Sc4Cu7Be(11-22) surface (space group P-3m1) by r2SCAN meta-GGA => WF 3.73 eV
Ir2Si3S3 (space group R-3) by r2SCAN meta-GGA => theoretical VBM–CBM gap 1.34 eV
BiPtTe (space group P21/m) by r2SCAN+D4 => bulk modulus 52 GPa
Mg2GaSbN4 (space group Pc) by r2SCAN+rVV10 => magnetization M 0.00 μ_B/atom
CoNi3 (space group I4/mmm) by r2SCAN meta-GGA => bulk modulus 220 GPa
Co2Sn3Te3 (space group R32) by r2SCAN+rVV10 => ρ 7.86 g/cm³, signed distance to the hull of all other phases (positive above) 241 meV/atom, cohesive energy per atom 3.48 eV/atom, D(E_F) 0.46 per eV per atom [measured: CoSn1.5Te1.5 (alloy, trigonal, R-3): density = 7.5 g/cm³ (calculated from X-ray cell)]
IrPd3Sb4 (space group P-3m1) by r2SCAN meta-GGA => G 35 GPa, modulus of elasticity 97 GPa
Bi23MoAs8Te23Se (space group P1) by r2SCAN+rVV10 => theoretical VBM–CBM gap 0.00 eV
K2AuBi (space group Cmcm), (100) surface by r2SCAN meta-GGA => ionization energy 1.93 eV
Ti2BC(40-3) surface (space group C2/m) by PET-MAD, on structures that it relaxed and DFT didn't (remark: on (40−3), nearest to Ti) => MLIP activation barrier E_a for dissociation of adsorbed H2O at MLIP-optimized geometries 0.22 eV, E_TS for H2O dissociation (relaxed and evaluated with an ML potential) -1.02 eV
TbRu2P2 (space group I4/mmm) by r2SCAN meta-GGA => mean atomic volume 15.6 A^3/atom
Ti6TlB11 (space group Pmmn) by r2SCAN meta-GGA (remark: the magnetic order is undecided) => magnetization M 0.01 μ_B/atom
Ti3Au4Sn4 (space group I-42m) by HSE06 hybrid DFT => theoretical VBM–CBM gap 0.60 eV
EuAg7ZnIn7Te12Se4 (space group P1) by r2SCANh => theoretical VBM–CBM gap 0.79 eV
ZnAl6GeP8 (space group Pmn21) by r2SCAN meta-GGA => magnetization M 0.00 μ_B/atom
Zr2MnGe2 (space group P4/mbm) by r2SCAN meta-GGA (remark: the magnetic order is undecided) => maximum local magnetic moment 3.60 μB, net magnetization 0.36 T, abs((N_↑ − N_↓)/(N_↑ + N_↓)) at E_F 42 %, energetic preference for ferromagnetism over the lowest-lying alternative ordering 2 meV per magnetic atom
GeAs2O7 (space group P-1) by r2SCAN meta-GGA => ΔE_f -1.39 eV/atom
Zn3TeO4F4 (space group P2/c) by r2SCAN+rVV10 => ρ 5.80 g/cm³, signed distance to the hull of all other phases (positive above) -1 meV/atom, cohesive energy per atom 3.85 eV/atom
CsPa3O8 (space group Cmcm) by HSE06 hybrid DFT => theoretical VBM–CBM gap 4.59 eV
MnC2O4·2H2O (space group C2/c) by r2SCAN+U+rVV10 => maximum local magnetic moment 4.28 μB, net magnetization 0.00 T, energetic preference for ferromagnetism over the lowest-lying alternative ordering -4 meV per magnetic atom
Ga3IO8 (space group Cmmm) by optB86b-vdW => ΔE_f -1.33 eV/atom
K2Ca4AuSnSb2 (space group I4/mmm) by r2SCAN+rVV10 => G 14 GPa, modulus of elasticity 36 GPa
bixbyite indium oxide by r2SCAN meta-GGA => ρ 7.04 g/cm³, signed distance to the hull of all other phases (positive above) -519 meV/atom, cohesive energy per atom 4.51 eV/atom [measured: density = 7.179 g/cm³ (D5_3), cohesive energy = 4.49 eV per atom]
titanium(III) oxide (space group C2/c) by r2SCAN+U (remark: the magnetic order is undecided) => maximum local magnetic moment 0.64 μB, net magnetization 0.00 T
Zn2Ni(BF4)2F6 (space group R-3) by r2SCAN+rVV10 => ρ 3.80 g/cm³, signed distance to the hull of all other phases (positive above) 9 meV/atom, cohesive energy per atom 4.33 eV/atom
NaSbOF4 (space group C2/c) by HSE06 hybrid DFT => theoretical smallest direct gap 5.49 eV, theoretical electronic band gap E_g with SOC included 5.50 eV
molybdenum monoarsenide(10-11) surface (space group P-6m2), slab: large by RPBE => hydrogen adsorption energy calculated with the RPBE functional -0.36 eV, nitrogen adsorption energy calculated with the RPBE functional -0.17 eV, RPBE adsorption energy difference E_ads(H) − E_ads(N) -0.19 eV
Zr12Au4C9Sb6 (space group P-31m) by r2SCAN meta-GGA => mean atomic volume 18.1 A^3/atom
K2BeSiH6 (space group P3m1) by r2SCAN meta-GGA => mean atomic volume 16.6 A^3/atom
SmIr2Si2 (space group I4/mmm), (103) surface by r2SCAN meta-GGA => surface energy 1.82 J/m2
Ta2FeOsAl2(40-1) surface (space group C2/m) by r2SCAN meta-GGA => surface energy 2.62 J/m2
Rb2AgSbO4 (space group P4/mmm), (110) surface by r2SCAN meta-GGA => surface energy 0.56 J/m2